First-principles data

Crystal; Space group; System; Method; Remark; ΔE_f [eV]
Ba2In3Ga4Sn; P-4m2; neutral Ga vacancy (site 3 of 3), 30-atom supercell, referenced to the pure elements; r2SCAN+D3(BJ)-ATM+SOC; doubtful: it includes the strain energy of another functional's geometry; 0.84